Computed values

amorphous InGaZnO4 of low density (4.75 g/cm³), O atom (bonded to 1 In, 1 Ga and 1 Zn; 3.79 Å from the defect) at an O vacancy holding one H (charge -1; as H on metal; the missing O was bonded to 2 In, 1 Ga and 1 Zn; nearest metals In at 1.7 Å, Ga at 2.0 Å, In at 2.4 Å, Zn at 2.7 Å and Zn at 3.4 Å) / r²SCAN (remark: not checked against measurements; a learned potential made the glass; it may ionize in a larger cell; metals trap two of the electrons, and in HSE06 such forms are almost never as stable as charge +1; without the cell's charged background, about 0.2 eV higher per unit of positive charge; with the core hole its sign may differ) / O 1s BE shift (initial state only) vs. mean O BE of the defect-free film: -0.17 eV / initial-state chemical shift of the O 1s XPS binding energy from the same atom's defect-free value: -0.26 eV
amorphous In-Ga-Zn-O (In:Ga:Zn = 2:3:1), O atom (bonded to 2 In and 2 Ga; 3.11 Å from the defect) at an O vacancy (charge 0; the missing O was bonded to 2 Ga and 1 Zn; nearest metals Ga at 1.6 Å, Ga at 1.7 Å, Zn at 2.7 Å, Ga at 3.4 Å and Zn at 3.5 Å) / r²SCAN (remark: not checked against measurements; a learned potential made the glass; with the core hole its sign may differ) / O 1s BE shift (initial state only) vs. mean O BE of the defect-free film: 0.63 eV / initial-state chemical shift of the O 1s XPS binding energy from the same atom's defect-free value: -0.13 eV